Compound  Case  Functional  Remark  Segregation energy from a substitutional site in bulk WSi2 (negative if bound) [eV]
B substituting for Si at the (211) twin boundary in C11b WSi2  substituting for Si 2.0 Å from the boundary plane, one solute atom per 0.85 nm²  r²SCAN  not checked against measurements  -0.16
Ru in place of Si at the coincidence heterointerface of tetragonal WSi2(110) and Si-terminated zinc-blende (3C) SiC(111)  substituting on the most open Si site, one solute atom per 0.71 nm², matched at 4:9 surface cells, rotated by 0.2°, SiC strained by -1.7% and -2.5%  r²SCAN  not checked against measurements; an idealized interface, with no sites tried inside the SiC  -3.28